DFT results

crystal & space group & system & method & remark & result \\
\hline
NbTaSrCa$_{2}$BaO$_{9}$ & P3m1 & - & DFT (r2SCAN) & doubtful & directionally averaged hole effective mass (harmonic mean) 1.962 m₀ \\
Sn$_{3}$HgPb$_{2}$Se$_{6}$ & C2/m & - & DFT (r2SCAN) & - & cell length a 18.55 angstrom; length of lattice vector b 4.334 angstrom; c 8.737 angstrom; density ρ 7.097 g/cm³; average nearest-neighbor distance 2.806 angstrom; interaxial angle β in the conventional cell 105.7 degrees \\
In2ZnZrN4 & Pm & - & DFT (r2SCAN) & - & effective mass of electrons 0.20 m₀ \\
Nb$_{3}$VC$_{2}$N$_{2}$ & P3m1 & - & SevenNet-0 (machine-learned potential) & - & formation energy per atom -0.5 eV per atom \\
Cd4SSe2Te & P-4m2 & - & DFT (LDA) & - & average volume per atom 28 A^3/atom \\
RbCs$_{3}$H$_{4}$Po$_{4}$ & Imm2 & - & WC & doubtful: it includes the strain energy of another functional's geometry & formation energy per atom -0.6 eV per atom \\
MgMoO$_{4}$ (magnesium molybdate) & C2/c & - & rVV10 & - & bulk modulus B$_{0}$ 59 GPa \\
V$_{2}$ZrS$_{4}$Se$_{2}$ & P$\bar{3}$m1 & -0.75% equibiaxial strain in (0001) & PBEsol+DMFT & - & maximum PM-phase persistent d-shell moment 0.835 μB; max. d-shell μ$_{inst}$ 1.949 μB; quasiparticle mass enhancement 1.797 \\
ZnCuZrHf & P4mm & - & optB88-vdW & - & average volume per atom 18 A^3/atom \\
RhLaGe & I4$_{1}$md & - & DFT-PBEsol & - & average volume per atom 22 A^3/atom \\
In$_{2}$YKI$_{5}$Cl & P1 & - & PET-MAD-S 1.6 (machine-learned potential) & - & average volume per atom 44 A^3/atom \\
CuAl2-type NiTa$_{2}$ & - & - & DFT (r2SCAN) & - & DOS near E$_{F}$ (about ±0.2 eV) 0.873 states/eV per atom \\
Zn$_{2}$CdSeTe$_{2}$ & P2 & +2.4% [010] uniaxial strain & hybrid DFT (HSE06) & - & calculated minimum direct energy gap 1.110 eV; E$_{strain}$ 3.040 meV/atom; uniaxial stress (tension positive) 1.588 GPa \\
SrCaCu2As2 & P-3m1 & - & DFT (r2SCAN) & doubtful: the gap is so narrow that the bands may be crossed or inverted & calculated VBM–CBM gap 0.1 eV \\
MgBaSe$_{2}$ & Cmcm & in the unit cell of BaMgS$_{2}$ & DFT (r2SCAN) & - & average nearest-neighbor distance 2.639 angstrom; mean Se-site bond distance (CN = 2) 2.467 angstrom \\
Lu$_{4}$Sr$_{3}$O$_{9}$ & R3 & - & DFT (r2SCAN) & - & formation energy per atom -3.5 eV per atom \\
Ga4SeS3 & Cm & - & SCAN+rVV10 & - & formation energy per atom -0.7 eV per atom \\
Be$_{2}$CaAs$_{2}$ & P$\bar{3}$m1 & - & DFT (r2SCAN) & - & formation energy per atom -0.8 eV per atom \\
InHg$_{2}$CuTe$_{4}$ & Cm & (010) in-plane biaxial strain of +3.6%, no out-of-plane cell relaxation & DFT-PBEsol & - & softest optical mode frequency at q = 0 (negative if unstable) 25.24 cm-1 \\
Ir$_{2}$RuVO$_{8}$ & Immm & - & LDA+SOC & - & magnetic moment 0.0 μB per atom \\
InKSTe & Cc & - & DFT (r2SCAN) & - & effective mass of electrons 0.32 m₀ \\
InCuSb & P2$_{1}$/m & - & hybrid DFT (HSE06) & doubtful: it includes the strain energy of another functional's geometry & formation energy per atom 0.0 eV per atom \\
PbLi$_{3}$ & Fm$\bar{3}$m & P = 3 GPa & AM05 & - & DOS near E$_{F}$ (about ±0.2 eV) 0.290 states/eV per atom; Fermi velocity averaged over the Fermi surface 9.084 10⁵ m/s \\
Cu3Au-type Pt$_{3}$Zn & - & - & r²SCAN+rVV10 & - & DOS near E$_{F}$ (about ±0.2 eV) 0.819 states/eV per atom; Fermi velocity averaged over the Fermi surface 4.706 10⁵ m/s \\